Compound  Space group  System  Theory  Result
Nb2PdSe6  Cmc21  -  rev-vdW-DF2  ρ 6.28 g/cm³; energy relative to competing phases 9 meV atom⁻¹; electronic density of states at the Fermi level N(EF) 0.22 per eV per atom
Be3TaN3  P-6m2  -  r2SCAN  calculated Eg 1.7 eV
hexagonal Gd2O3  P-3m1  -  r²SCAN+rVV10  largest local moment 6.84 μ_B; magnetic polarization J 0.00 T; energy of the lowest non-ferromagnetic order relative to the ferromagnetic state -5 meV per magnetic atom
La3Bi5O8I4Cl4  Cmm2  -  r²SCAN+rVV10  net magnetization 0.0 μB per atom
ScRu2  Fd-3m  -  r2SCAN  modulus of elasticity in shear 44 GPa; Young's modulus 122 GPa
TiVO4  Pmma  -  HSE06  calculated min. direct gap 0.60 eV
Cs2NaYH6  Fm-3m  (111) face  r2SCAN  surface formation energy 0.3 J/m^2
W18ReS35  P3m1  -  r²SCAN+rVV10  modulus of elasticity in shear 41 GPa; Young's modulus 100 GPa
Ti2TaAu2B4  P21/m  (001) face  r2SCAN  surface formation energy 1.1 J/m^2
Pb2Hf2Ge11O30  C2/m  -  r²SCAN+rVV10  incompressibility 227 GPa
Pt50SnBi  R-3  -  r2SCAN  net magnetization 0.0 μB per atom
MgHgS2  I-42d  -  HSE06  calculated Eg 2.3 eV